Calculations on the aqueous cleavage of the Si-N bond of Si(OPO(OH)2)(OH)2-NHSiH3 (a cluster model of nitride in phosphoric acid) by HF2⁻ (plus 3 explicit H2O, etchant conc. 1 M, proceeding associatively) with LC-ωPBE-D3(BJ)/SMD//B3LYP-D4 (remark: this method missed its lab check; ωB97M-V's Si-N barriers are far below those from measured etch rates) yield a Gibbs energy barrier at 25 °C (largest rise from the reactants or any minimum reached first) of 26.7 kJ/mol and a log10 of the Eyring rate per bond in s⁻¹ (25 °C, 1 mol/L of etchant) of 8.1.